Simulation summary

rev-vdW-DF2 predicts that the reaction Ir(C2H4)2(Cp)* → Ir(C2H4)2* + (Cp)* on Ir(111) precovered with 5.6 NH per nm² (cell cross-section 1.61 nm^2) (remark: counts from the reactant's rearranged layer; the search may have missed a lower arrangement of the layer; a lower path, on which other bonds change too, may exist; the saddle is mainly another motion than the bond's breaking) has an Ir–C distance in the transition state, breaking bond of 2.20 Å, a magnitude of the TS imaginary frequency with the slab atoms held fixed of 36 cm-1, a Q_ads^TS (Bader, net) of -0.01 e and a ΔE_ZPE‡ for the forward reaction of -0.06 eV.